First-principles data

Crystal & System & Method & d$_{NN}$(Ag–Sb) at q = -1 [angstrom] & off-center displacement of Ag (charge state -1) [angstrom] & d$_{NN}$(Ag–Sb) at q = -2 [angstrom] & off-center displacement of Ag (charge state -2) [angstrom] \\
\hline
GaSb-I & Ga-site Ag & r2SCAN+rVV10 & 2.63 & 0.02 & 2.62 & 0.01 \\